triclinic C4H10Br2CuN10 in P-1 (at a pressure of 2 GPa) was studied in MACE-MPA-0+D3(BJ) (machine-learned potential), where its lowest Γ-point phonon frequency excluding acoustic modes (imaginary reported as negative) equals 55.23 cm^-1. monoclinic scandium tantalum cobalt silicide (ScTaCoSi2) in C2/m was studied in PET-OMat-S (machine-learned potential), where its lowest Γ-point phonon frequency excluding acoustic modes (imaginary reported as negative) equals 92.69 cm^-1. Within SevenNet-0 (machine-learned potential), tetragonal vanadium germanide (V8Ge) in I4/mmm is found to have a lowest Γ-point phonon frequency excluding acoustic modes (imaginary reported as negative) of 79.92 cm^-1. rhombohedral hafnium zirconium niobium nitride (HfZrNbN2) in R3m was studied in PET-OMat-S (machine-learned potential), where its lowest Γ-point phonon frequency excluding acoustic modes (imaginary reported as negative) equals 88.42 cm^-1. FeCoAl2 in P4/mmm was studied in DFT (r2SCAN) (remark: doubtful: it relaxed to a cell whose proportions differ from the given one's by over 8%), where its lowest Γ-point phonon frequency excluding acoustic modes (imaginary reported as negative) equals 190.3 cm^-1. Within DFT (PBEsol), tetragonal Ta-W-Al compound Ta5W4Al in P4/mmm is found to have a lowest Γ-point phonon frequency excluding acoustic modes (imaginary reported as negative) of 47.99 cm^-1. Within MACE-MPA-0 (machine-learned potential), Cu3PO4 in P-43m is found to have a lowest Γ-point phonon frequency excluding acoustic modes (imaginary reported as negative) of -106.1 cm^-1. Within PET-OMat-S (machine-learned potential), Ni2CuSn4 in R-3m is found to have a lowest Γ-point phonon frequency excluding acoustic modes (imaginary reported as negative) of 69.28 cm^-1. Rb2ScRuO6 in Fm-3m was studied in MACE-MPA-0 (machine-learned potential), where its lowest Γ-point phonon frequency excluding acoustic modes (imaginary reported as negative) equals 121.4 cm^-1. Within DFT (PBEsol), rhombohedral magnesium mercury sulfide (MgHg5S6) in R32 (remark: doubtful: it relaxed to a cell whose proportions differ from the given one's by over 8%) is found to have a lowest Γ-point phonon frequency excluding acoustic modes (imaginary reported as negative) of -41.11 cm^-1. Within DFT (PBEsol), half-Heusler TiNiGe in F-43m is found to have a lowest Γ-point phonon frequency excluding acoustic modes (imaginary reported as negative) of 245.9 cm^-1, an average ε∞ of 21.68, a directionally averaged long-wavelength refractive index of 4.657 and a refractive index difference ne − no of 0.000. LuTeF in Cmcm was studied in PET-MAD-S 1.6+D3(BJ) (machine-learned potential), where its lowest Γ-point phonon frequency excluding acoustic modes (imaginary reported as negative) equals 71.39 cm^-1. trigonal In2Ga2PSb3 in P3m1 was studied in PET-OMat-S (machine-learned potential), where its lowest Γ-point phonon frequency excluding acoustic modes (imaginary reported as negative) equals 24.37 cm^-1. Within rVV10, monoclinic C2H2N6O4 in P21/c (at a pressure of 6 GPa) is found to have a lowest Γ-point phonon frequency excluding acoustic modes (imaginary reported as negative) of 45.25 cm^-1. Within DFT (r2SCAN), orthorhombic plutonium cobalt carbide (PuCoC2) in Amm2 (+2.25% biaxial strain parallel to (001)) (remark: doubtful) is found to have a lowest Γ-point phonon frequency excluding acoustic modes (imaginary reported as negative) of 139.8 cm^-1. Within DFT (PBEsol), hexagonal calcium aluminum germanide (CaAlGe) in P-6m2 is found to have a lowest Γ-point phonon frequency excluding acoustic modes (imaginary reported as negative) of 40.36 cm^-1. Within DFT (PBEsol), hexagonal Mo-Zn compound MoZn5 in P-62m is found to have a lowest Γ-point phonon frequency excluding acoustic modes (imaginary reported as negative) of 110.4 cm^-1. Within PET-MAD-S 1.6 (machine-learned potential), rhombohedral Be2Zn5S4Se3 in R3m is found to have a lowest Γ-point phonon frequency excluding acoustic modes (imaginary reported as negative) of 36.54 cm^-1. Ga4NP2Sb in Pmm2 was studied in PET-MAD-S 1.6 (machine-learned potential), where its lowest Γ-point phonon frequency excluding acoustic modes (imaginary reported as negative) equals 56.06 cm^-1. Within PET-OMat-S (machine-learned potential), Ti2Mo8AlNi in P-1 is found to have a lowest Γ-point phonon frequency excluding acoustic modes (imaginary reported as negative) of 89.25 cm^-1. Within SevenNet-l3i5 (machine-learned potential), orthorhombic yttrium indium platinum oxide (YInPt2O7) in Imma is found to have a lowest Γ-point phonon frequency excluding acoustic modes (imaginary reported as negative) of 87.84 cm^-1. Within PET-OMat-S (machine-learned potential), tetragonal lithium mercury aluminum selenide (LiHg2AlSe4) in I-42m is found to have a lowest Γ-point phonon frequency excluding acoustic modes (imaginary reported as negative) of 26.78 cm^-1. Within DFT (PBEsol), hexagonal Be-Hf compound Be2Hf in P6/mmm is found to have a lowest Γ-point phonon frequency excluding acoustic modes (imaginary reported as negative) of 369.6 cm^-1. Within SevenNet-l3i5 (machine-learned potential), rhombohedral Y-Pt-Ni-Ga compound YPt2NiGa4 in R-3m is found to have a lowest Γ-point phonon frequency excluding acoustic modes (imaginary reported as negative) of 51.23 cm^-1. Within MACE-MPA-0 (machine-learned potential), PdCu4Sn in F-43m is found to have a lowest Γ-point phonon frequency excluding acoustic modes (imaginary reported as negative) of 54.06 cm^-1. Within DFT (PBEsol), vacancy-ordered double perovskite K2SnI6 in Fm-3m is found to have a lowest Γ-point phonon frequency excluding acoustic modes (imaginary reported as negative) of -32.54 cm^-1. Within hybrid DFT (HSE06), hexagonal scandium gold gallium germanide (Sc3AuGa3Ge2) in P-62m is found to have a lowest Γ-point phonon frequency excluding acoustic modes (imaginary reported as negative) of 22.02 cm^-1. Within DFT (PBEsol), ScPt2Zn2 in P4/mmm is found to have a lowest Γ-point phonon frequency excluding acoustic modes (imaginary reported as negative) of 70.96 cm^-1. Within r²SCAN+rVV10, tetragonal CSe2 (carbon diselenide) in P42/mnm is found to have a lowest Γ-point phonon frequency excluding acoustic modes (imaginary reported as negative) of 33.97 cm^-1. Within r²SCAN+D3(BJ), triclinic C7H9NO2S in P1 is found to have a lowest Γ-point phonon frequency excluding acoustic modes (imaginary reported as negative) of 37.63 cm^-1. Within SevenNet-l3i5 (machine-learned potential), Fe4CoZn5 in P4/mmm is found to have a lowest Γ-point phonon frequency excluding acoustic modes (imaginary reported as negative) of 48.95 cm^-1. hexagonal potassium sodium phosphide (K2NaP) in P63/mmc was studied in SevenNet-0 (machine-learned potential), where its lowest Γ-point phonon frequency excluding acoustic modes (imaginary reported as negative) equals 67.20 cm^-1.